When C3I3N3 (R-3c) is calculated with rVV10, the CBM effective mass is 1.11 m_e.

We ran r2SCAN+D4+SOC on C6Br6 (P21/c) (on the lattice of C6I6) and found that its CBM effective mass is 0.75 m_e.

When wurtzite-derived ZnTiN2 is calculated with GGA-PBEsol, the CBM effective mass is 0.90 m_e.

When C3H6N8 (P-1) (at 2 GPa) is calculated with rVV10 (remark: doubtful), the CBM effective mass is 4.19 m_e.

We ran r2SCAN+D3(BJ)-ATM on CsNbO3 (R3m) and found that its CBM effective mass is 1.62 m_e.

When Sr2ZrSnO6 (Fm-3m) is calculated with HSE, the CBM effective mass is 0.37 m_e.

When NiIn2SnO6 (R3) is calculated with HSE, the CBM effective mass is 0.24 m_e.

We ran LDA on C9H4Cl3IO (P-1) and found that its CBM effective mass is 3.02 m_e.

When Li2SnGeSe4 (Cm) is calculated with SCAN+rVV10, the CBM effective mass is 0.34 m_e.

We ran GGA-PBEsol on MgHgZnS3 (Imm2) and found that its CBM effective mass is 0.15 m_e.

We ran r²SCAN on Al2Ga3P4As (R3m) and found that its CBM effective mass is 0.36 m_e.

We ran HSEsol on half-Heusler TiNiGe (F-43m) (+2.4% uniaxial strain along [111]) and found that its CBM effective mass is 0.63 m_e.